formula, system, theory, result
"vacancy-compensated Ca-doped Hf0.5Zr0.5O2 (monoclinic, P21/c) with 3.12% Ca on cation sites and 1.56% vacancies on O sites", "coherent with the (001) plane of the polar phase at 0% biaxial strain, in its own most stable orientation, one SQS supercell (Zr16Hf15CaO63)", r2SCAN+rVV10, Ca effective coordination number 5.9; average bond distance of Ca to its bonded neighbors 2.271 Å; Hf effective coordination number 6.7; average bond distance of Hf to its bonded neighbors 2.123 Å; Zr effective coordination number 6.6; average bond distance of Zr to its bonded neighbors 2.137 Å
polar orthorhombic (Pca21) HfO2 with Ca on 3.12% of the cation sites and compensating vacancies on 1.56% of the O sites, "(111) film at +3% biaxial strain, one quasi-random Hf31CaO63 cell", r2SCAN+rVV10, Ca effective coordination number 5.9; average bond distance of Ca to its bonded neighbors 2.321 Å; Hf effective coordination number 6.5; average bond distance of Hf to its bonded neighbors 2.137 Å; O effective coordination number 3.3; average bond distance of O to its bonded neighbors 2.141 Å
Ca-doped polar orthorhombic ZrO2 (Pca2₁) with Ca on 3.12% of cation sites and charge-compensating vacancies on 1.56% of O sites, "coherent with the (111) plane of the polar phase at 0% biaxial strain, in its own most stable orientation, one SQS supercell (Zr31CaO63)", r2SCAN+rVV10, Ca effective coordination number 6.0; average bond distance of Ca to its bonded neighbors 2.302 Å; Zr effective coordination number 6.7; average bond distance of Zr to its bonded neighbors 2.143 Å; O effective coordination number 3.4; average bond distance of O to its bonded neighbors 2.145 Å